Simulation summary

HSE06+D3 run on FeReF7 (space group C2/c, #15) finished: theoretical E_gap = 0.97 eV